Calculated properties

Task: estimate the transition-state theory on RPBE with PBEsol's prefactor result for a Co adatom on Ir(110) (remark: the same calculation in r2SCAN+rVV10 missed its lab check on barriers).
Answer: single-path hopping rate in the second most favourable direction at 25 °C 1.3e-07 s⁻¹, single-path hopping rate in the second most favourable direction at 100 °C 0.00095 s⁻¹, single-path hopping rate in the second most favourable direction at 250 °C 24 s⁻¹ and single-path hopping rate in the second most favourable direction at 400 °C 6600 s⁻¹

Q: What does transition-state theory on r2SCAN+rVV10 with PBEsol's prefactor give for an Al adatom on Ru(10-10) (remark: this method missed its lab check on barriers; the slab's magnetism may be an artefact)?
A: The single-path hopping rate in the second most favourable direction at 25 °C is 2.4e-07 s⁻¹, the single-path hopping rate in the second most favourable direction at 100 °C is 0.0018 s⁻¹, the single-path hopping rate in the second most favourable direction at 250 °C is 45 s⁻¹ and the single-path hopping rate in the second most favourable direction at 400 °C is 13000 s⁻¹.

Task: estimate the transition-state theory on r2SCAN+rVV10 result for a H adatom on W(100) (remark: this method missed its lab check on barriers; a lower route may have been missed; the slab's magnetism may be an artefact).
Answer: single-path hopping rate in the second most favourable direction at 25 °C 1200 s⁻¹, single-path hopping rate in the second most favourable direction at 100 °C 140000 s⁻¹, single-path hopping rate in the second most favourable direction at 250 °C 3.5e+07 s⁻¹ and single-path hopping rate in the second most favourable direction at 400 °C 7.6e+08 s⁻¹